Q: What does HSE06 on r2SCAN+rVV10 geometries give for antipolar orthorhombic (Pbca) ZrO2 with Mg on 3.12% of the cation sites and compensating vacancies on 1.56% of the O sites (stress-free, one quasi-random Zr31MgO63 cell) (remark: not checked against measurements)?
A: The energy relative to the polar Pca21 phase is -4.5 meV per formula unit.

Q: What does HSE06 on r2SCAN+rVV10 geometries give for Hf₀.₅Zr₀.₅O₂ in the tetragonal P42/nmc phase with 3.12% yttrium and 3.12% tantalum substitution on the cation sublattice (fully relaxed, single Hf₁₅Zr₁₅YTaO₆₄ SQS) (remark: the same calculation in r2SCAN+rVV10 missed its lab check)?
A: The energy relative to the polar Pca21 phase is 49.1 meV per formula unit.

Task: estimate the DFT (r2SCAN) result for Mo:ZrO₂, tetragonal P42/nmc, 6.25% cation-site substitution with 3.12% cation-site vacancies as charge compensation (fully relaxed, single Zr₂₉Mo₂O₆₄ SQS) (remark: the same calculation in r2SCAN+rVV10 missed its lab check).
Answer: energy relative to the polar Pca21 phase -2.5 meV per formula unit

Q: What does DFT-PBEsol give for centrosymmetric orthorhombic (Pbcn) HfO₂ with Lu dopants on 6.25% of the metal sites and dopant-compensating vacancies on 1.56% of the O sites (fully relaxed, single Hf₃₀Lu₂O₆₃ SQS) (remark: not checked against measurements)?
A: The energy relative to the polar Pca21 phase is 82.9 meV per formula unit.